Calculated properties

According to r²SCAN+U, YCo3O6 (space group C2/m) has a shear modulus of 97.0 GPa, a Young's modulus of 245 GPa, a Poisson ratio of 0.26, a density of 5.57 g/cm³, a hydrostatic bulk modulus of 169 GPa and a universal anisotropy index of 0.78. At the r²SCAN shifted to the HSE06 gap level, SrAu₂S₄O₁₆ (space group No. 70) shows an onset of direct absorption at 1 per μm of 3.71 eV, a computed onset above band gap of 0.21 eV, an onset of direct absorption at 10 per μm of 3.85 eV, a direct absorption at 589 nm of 0.00 per μm and an efficiency of an ideal solar cell 0.5 μm thick by direct absorption of 0.5 %. According to r²SCAN shifted to the HSE06 gap, Ca4TcN5 (space group I4) has a refractive index at 589 nm (across c) of 5.04 and a refractive index at 589 nm (along c) of 2.86. According to r2SCAN, RhRu₅ (space group No. 38) has a formation energy of 0.0 eV/atom. At the r2SCAN level, V₅Ge₃C (space group No. 193) shows a states at the Fermi level per eV per atom of its element (V 3d) of 0.97, a states at the Fermi level per eV per atom of its element (Ge 4s) of 0.008, a states at the Fermi level per eV per atom of its element (Ge 4p) of 0.075 and a states at the Fermi level per eV per atom of its element (C 2p) of 0.089. According to r2SCAN, GaZn₂Rh₃ (space group No. 164) has a unscreened plasma energy of free electrons of 6.23 eV, a least unscreened plasma energy over polarisations of 5.95 eV, a lowest plasmon of 14.42 eV, a sunlight absorbed by an opaque piece of 40 %, a daylight through a 10 nm film of 28 % and a width of hyperbolic range of 0.00 eV. According to r²SCAN+rVV10, Cd[B(OH)₄]₂·2H₂O (space group No. 13) has a computed band gap of 5.2 eV. At the r2SCAN level, Pt₃Rh₃Cr₂ (space group No. 47) shows a states at the Fermi level of 1.07 per eV per atom. According to r2SCAN, Ag₂Pd₅W (space group No. 139) has a formation energy of 0.0 eV/atom. At the r²SCAN+rVV10 level, ZnBr₂·2H₂O (space group No. 71) shows a formation energy of -1.0 eV/atom. When it is measured, the formation enthalpy is -923.9 kJ/mol for ZnBr2(H2O)2 (298 K). At the r2SCAN level, Y2RuAuC (space group P4/mmm) shows a bulk modulus of 126 GPa. According to r2SCAN, PdNi₃Zr₄ (space group No. 25) has a field gradient Vzz (Pd) of 12.0 ×10²¹ V/m², a field gradient's asymmetry (Pd) of 0.57, a quadrupole coupling size (Pd) of 192 MHz and a highest NQR line (Pd) of 54.4 MHz.